DFT results

Q: What does r2SCAN meta-GGA give for the (001) surface of Pd4Ag in Immm (20.8 Å film)?
A: The DOS within ~0.2 eV of E_F is 1.612 states/eV per atom.

Q: What does r²SCAN+SOC give for the (010) surface of Ca2PdCuAl4 in Amm2 (4.2 Å film) (remark: doubtful)?
A: The DOS within ~0.2 eV of E_F is 0.549 states/eV per atom.

Task: estimate the DFT-LDA result for the (101) surface of IrNi5Zn4 in P4/mmm (5.2 Å film) (remark: doubtful: the cells may differ in a second way, such as a distortion that only some of them made, so their differences needn't come from the stated change).
Answer: DOS within ~0.2 eV of E_F 0.920 states/eV per atom

Task: estimate the r²SCAN+D3(BJ)-ATM result for the (10-10) surface of Ti6N2O in P-31m (4.5 Å film).
Answer: DOS within ~0.2 eV of E_F 0.700 states/eV per atom

Q: What does DFT (PBEsol) give for intermetallic Co3Ni (111) in Pm-3m, no. 221 (4.0-Å-thick slab)?
A: The DOS within ~0.2 eV of E_F is 1.166 states/eV per atom, the spin polarisation in the vicinity of the Fermi level is -70.11 % and the maximum site-projected spin moment is 1.745 μB.

Q: What does r2SCAN meta-GGA give for Ti2VSi3 in Amm2?
A: The DOS within ~0.2 eV of E_F is 0.558 states/eV per atom.

Task: estimate the r²SCAN+rVV10 result for Hf2TaS3Te3 in Cm, no. 8.
Answer: DOS within ~0.2 eV of E_F 0.388 states/eV per atom

Task: estimate the DFT-LDA result for intermetallic HfTiCu3 in P4/nmm, no. 129.
Answer: DOS within ~0.2 eV of E_F 0.530 states/eV per atom

Q: What does v2-sregTM give for CeCoSb2 (cerium cobalt antimonide) in P4/nmm, no. 129 (remark: doubtful)?
A: The DOS within ~0.2 eV of E_F is 0.939 states/eV per atom, the spin polarisation in the vicinity of the Fermi level is -36.35 % and the maximum site-projected spin moment is 1.165 μB.

Task: estimate the rVV10 result for Sn2PtSe6 (tin platinum selenide) in C2/m, no. 12.
Answer: DOS within ~0.2 eV of E_F 0.062 states/eV per atom

Task: estimate the r2SCAN meta-GGA result for intermetallic Sr5Mg (10-10) in R32, no. 155 (6.0-Å-thick slab).
Answer: DOS within ~0.2 eV of E_F 1.162 states/eV per atom

Task: estimate the DFT (PBEsol) result for a (10-10) slab of kotulskite (palladium monotelluride) (14.4-Å-thick slab).
Answer: DOS within ~0.2 eV of E_F 0.492 states/eV per atom

Q: What does DFT-LDA give for a (11-20) slab of MgNi4P2 (magnesium nickel phosphide) in R-3m, no. 166 (9.4-Å-thick slab)?
A: The DOS within ~0.2 eV of E_F is 0.676 states/eV per atom.

Task: estimate the DFT (PBEsol) result for Ag2Cu7 in P-31m.
Answer: DOS within ~0.2 eV of E_F 0.283 states/eV per atom, modulus of rigidity (Hill average) 48.14 GPa, Hill-averaged Young's modulus 130.7 GPa, c11 229.0 GPa, c12 124.5 GPa and c13 102.9 GPa

Task: estimate the r²SCAN+SOC result for the (110) surface of AuCu in Pm-3m (4.3 Å film) (remark: doubtful).
Answer: DOS within ~0.2 eV of E_F 0.368 states/eV per atom

Q: What does DFT-LDA give for CaIr2SiGe (100) in P4/nmm, no. 129 (8.3-Å-thick slab)?
A: The DOS within ~0.2 eV of E_F is 0.446 states/eV per atom.